r²SCAN run on Ca3PBr3 (space group Pm-3m) finished: ρ = 3.22 g/cm^3
r²SCAN run on Ni6Si2B (space group P-62m) finished: ρ = 7.74 g/cm^3, energy relative to the most stable decomposition products = -16 meV per atom, E_coh = 5.27 eV atom⁻¹, electronic DOS g(E_F) = 0.41 per eV per atom
r²SCAN run on Cs₂SrTa₂O₇ (cesium strontium tantalum oxide) (space group No. 139) finished: ρ = 7.05 g/cm^3, energy relative to the most stable decomposition products = -20 meV per atom, E_coh = 6.21 eV atom⁻¹
r²SCAN run on Sc₂CF₂ (space group No. 164) finished: ρ = 3.70 g/cm^3, energy relative to the most stable decomposition products = -63 meV per atom, E_coh = 6.17 eV atom⁻¹